According to rev-vdW-DF2, the reaction Ta(NH3)Cl3* → TaCl3* + NH3* on N-terminated ε-TaN(10-11) has a Ta-N distance in the transition state (breaking bond) of 2.63 Å, a magnitude of the transition state's imaginary frequency (rigid slab) of 202 cm-1, a net Bader charge on the adsorbate in the transition state of -0.14 e and a zero-point correction to the forward barrier of -0.04 eV.
At the PBE0-D3(BJ)//ωB97X-D3(BJ) level, the gas-phase dissociation SiCl(OMe)2 → SiCl(OMe) + OCH3 (remark: not checked against measurements) shows a bond dissociation energy at 0 K of 2.82 eV.
According to HSE06, Ge on Si's site next to interstitial C in diamond cubic Si in Fd-3m (charge +1, spin 1/2, about Cs symmetry, nucleus: Si with 4 Si at 2.29 to 2.36 Å, 3.39 Å from the atom with the most spin, mean of 2 alike) (remark: sensitive to the k-mesh; rough, as it's sensitive to the k-mesh; the isotropic part lacks core polarization) has an isotropic ²⁹Si hyperfine coupling a of -33.1 MHz and an axial ²⁹Si hyperfine coupling b (A∥ = a + 2b) of -5.97 MHz.
At the ωB97M-V/SMD//B3LYP-D4 level, aqueous-phase Si–O bond scission by HF + H$_3$O⁺ in the SiO$_2$ model cluster Si(OH)$_2$F-OSiH$_3$ (3 additional explicit water molecules, 1 M preassociated etchant, associative pathway) (remark: this method missed its lab check) shows an electronic energy of the product complex relative to the separated reactants of -53.7 kJ/mol.
At the transition-state theory on optB88-vdW//r²SCAN+rVV10 level, the reaction [C2H3O2]* + RuCpEt(CO)2 → [C2H3O2]Ru(C5H5)Et(CO)* + CO (RuCpEt(CO)2 = dicarbonyl(cyclopentadienyl)(ethyl)ruthenium) at a full inhibitor layer of acetic acid (bound by AcOH + NH2* → C2H3O2* + NH3; 4.3 per nm²) on NH$_2$/NH-terminated amorphous Si$_3$N$_4$ (4.3 NH$_2$/nm², 4.3 NH/nm²) (10 Pa gas pressure, 1.16 nm² cell) (remark: not checked against measurements; from a constrained structure, not a true saddle; its edge-sharing tetrahedra may be unusually reactive; one patch of a glass that a learned potential made; the slab has a lower form; with estimated vibrations) shows a log10 of the rate constant of the reaction from the adsorbed state in s⁻¹ (250 °C) of -10.5.
According to ωB97M-V//ωB97X-D3(BJ) (ωB97X-V for some structures), the reactant complex of the gas-phase oxidative addition Ru(cymene) + SiH2Cl2 → RuH(SiHCl2)(cymene) (triplet; cymene: p-cymene) (remark: not checked against measurements) has an enthalpy at 298 K relative to the separated reactants of -20.8 kJ/mol.
At the r²SCAN+rVV10 level, the reaction Al-O + H2O → Al-OH + H-O of one molecule with one Al-O bond in amorphous MgAl$_2$O$_4$ network (at the saddle point of the reaction at a single typical 1.78 Å bond, target Al 4-fold coordinated by O, leaving O 3-fold by Al at 112° and 117° to the bond) (remark: a learned potential made the glass; other bonds change too; the attacked bond doesn't fully break; a higher saddle may lie on the way) shows a Bader charge of the attacked Al of 2.50 e, a Bader charge of the leaving O of -1.56 e, a Bader charge of the molecule's O of -1.47 e and a Bader charge of the transferred H of 0.66 e.
According to ωB97X-D3(BJ), the formation of RhHClI(PF3) from RhCl(PF3) and HI by gas-phase oxidative addition has a reaction entropy at 298 K and 1 bar of -151.5 J/(mol K) and a zero-point contribution to the reaction enthalpy of 11.6 kJ/mol.